Computed values

| Crystal | Space group | Case | Theory | Result |
|---|---|---|---|---|
| Ba2HfPbO6 | P4/mmm | - | PBEsol | formation energy -2.59 eV per atom |
| ordered Hf0.5Zr0.5GeO4 | No. 119 | -4.5% (001) biaxial strain, out-of-plane dimension fixed | PBEsol | lowest optical phonon at the zone centre (negative if imaginary) -129.3 cm⁻¹; mean electronic relative permittivity 4.353; long-wavelength refractive index (mean over directions) 2.086; birefringence (extraordinary less ordinary index) 0.090 |